| Compound | Symmetry | Case | Method | Remark | Result |
|---|---|---|---|---|---|
| free-standing HfO$_2$ slab (parent phase: monoclinic P21/c, orientation: (001), cation layers: 6) | - | (2×1) slab cell, clean, 2 Sm-for-Hf substitution and 1 V_O per 53 Å² surface unit cell, dopants in the surface cation plane | PBEsol on r²SCAN+rVV10 geometries | the same calculation in r2SCAN+rVV10 missed its lab check; includes a lasting rearrangement of the host; the doped film is only metastable with the dopants in the middle | segregation energy from the film center, negative if favorable -1.290 eV per Sm |
| aqueous cleavage of the Si-P bond of SiH2(OH)-PH2 (a cluster model of phosphorus-doped silicon) by F⁻ with NH4⁺ | - | associative route in 1 M pre-associated etchant with 3 extra explicit solvent waters | ωB97M-V/SMD//B3LYP-D4 | this method missed its lab check | E$_{el}$(reactant complex) − E$_{el}$(separated reactants) -41.7 kJ mol⁻¹; electronic energy of the first transition state (Si-F bond formation) relative to the separated reactants -20.9 kJ mol⁻¹; electronic energy of INT1 (adduct) relative to the isolated reactants -35.3 kJ mol⁻¹; relative electronic energy of TS2 (Si-P scission, separated reactants as zero) -8.9 kJ mol⁻¹; ΔE$_{elec}$ of INT2 (bond broken, new group on the center) vs. separated reactants -16.3 kJ mol⁻¹; electronic energy of the hydrogen-transfer transition state (TS3) referenced to the infinitely separated reactants -13.6 kJ mol⁻¹ |
| W | Im$\bar{3}$m | pair of substitutional aluminum (replacing tungsten) and interstitial oxygen atoms, 108-atom host supercell | r²SCAN | not checked against measurements; the interaction reaches far, so further shells and periodic images may matter | E$_{bind}$ for the most energetically favourable geometry found (positive if bound) 1.541 eV |
| ScF$_3$ (100) facet at its site of sixfold coordination | - | reaction Sc* + F* + H(Me2amd)(g) → Sc(Me2amd)* + HF(g) (Me2amd = N,N'-dimethylacetamidinate) at a top Sc atom (originally bonded to 6 F), surface unit cell of 1.62 nm² | r²SCAN+rVV10 | not checked against measurements | ligand-uptake reaction energy -0.22 eV |
| hydroxyl-terminated α-Al$_2$O$_3$(0001) (15.3 μ-OH/nm²) | - | band of the C-C stretch of CH bonded to two C and Hf (mixed with the bend of CH bonded to two C and Hf; C-C stretch of CH3 bonded to C; the 4th highest in wavenumber of 4 such; one mode per cell) at the reacting site after the step O-H* + Hf(MeCp)2Me(OMe) → O-Hf(MeCp)2(OMe)* + CH4, 1.4 nm² supercell | PBEsol | not checked against measurements; the product may have lower forms; rough, from few k-points | total in-plane IR intensity per cell (both components added) 1.2 km/mol |
| initially clean GaAs(110) after adsorption of 26.6 O atoms per nm² | - | surface unit cell of 1.35 nm² | rev-vdW-DF2//r²SCAN+rVV10 | a rebuilt layer, which a real surface needn't reach; r2SCAN+rVV10 missed its lab check on level shifts | change in vacuum level on surface modification, aligned to the potential in the slab interior -0.01 eV |
| a-InGaZnO (In:Ga:Zn = 1:3:6) | - | Zn atom (neighbours O at 1.91, 1.98, 2.01 and 2.04 Å; nearest metal Ga at 2.87 Å; 2.41 Å from the defect) at interstitial H (charge +1; as a hydroxyl; nearest metals Zn at 2.4 Å, Zn at 2.4 Å, Zn at 2.5 Å, In at 2.8 Å and Ga at 2.8 Å) | r²SCAN ΔSCF | not checked against measurements; a learned potential made the glass; includes a lasting rearrangement of the glass; without the cell's charged background, about 0.2 eV higher per unit of positive charge | Zn 2p BE shift vs. mean Zn BE of the defect-free film 0.10 eV |
| p(2×1)-O/Mo(110) (0.5 ML, threefold hollow) | - | surface Mo atom (bonded to 2 O and 10 Mo, and to C of the adsorbate; 1.0 Å below the adsorbate-free surface's top heavy atom) beside reacted Hf(MeCp)2Me(OMe) (split into C13H17HfO (on Mo and O) and CH3 (on Mo)), adsorption density 0.55 nm⁻² | PBEsol ΔSCF on r²SCAN+rVV10 geometries | its lab check passed, but had no case like this; other products may be lower | binding energy of the Mo 3d5/2 photoemission line (zero at the Fermi level, calibrated using one measured line) 228.34 eV; Mo 3d5/2 BE shift from the substrate signal 0.44 eV |
| clean In$_{0.5}$Ga$_{0.5}$As(110) surface | - | O atom (bonded to H and O, and to Ga of the surface) of intact adsorbed H2O2, adsorption density 0.69 nm⁻² | r²SCAN on r²SCAN+rVV10 geometries | the alloy is an ordered stand-in; at best metastable, as a reacted form is lower; less sure, as electrons probably drifted into a level that the hole pulls down | Bader charge on core-ionised O, counting the hole's positive charge -0.53 e; Bader electrons gained by the adsorbate upon core-hole creation (overestimates the charge transfer) 0.57 |
| gaseous AlMe(SH) | - | name: methyl(sulfanyl)aluminium | binary-encounter-Bethe (BEB) theory on Hartree-Fock orbitals with an ωB97M-V threshold | this method missed its lab check | maximum total ionisation cross section by electron impact 10.6 Å² |
| Si_2O≡Si dangling bond near the Si(001)/HfO$_2$ interface | - | 0.6 Å into the Si from interface 2, the lower (001) face of Si against HfO2, total charge 0, reaction: Si• + H2O → Si-OH + H | r²SCAN+rVV10 | one path at one site in one model; the released atom ends up bonded, not free; the start was held apart, and is no minimum; the path dips below its start; not checked against measurements | energy change from the isolated neutral dangling bond and gaseous H$_2$O to the initial state -0.54 eV |
| adsorbed SiH$_2$Cl$_2$ on clean GaP(110) | - | molecular adsorption, coverage 0.80 nm⁻² | r²SCAN+rVV10 | at best metastable, as a reacted form is lower in r2SCAN+rVV10 | surface preparation energy (distortion to the adsorption geometry) 0.03 eV; distortion energy of the adsorbate, E$_{dist}$,ads 0.02 eV; interaction energy of the strained adsorbate and surface in the distortion/interaction analysis -0.61 eV; nonlocal dispersion contribution to the adsorption energy -0.29 eV; change in zero-point vibrational energy on adsorption 0.02 eV; largest harmonic wavenumber of the adsorbed species 2307 cm-1 |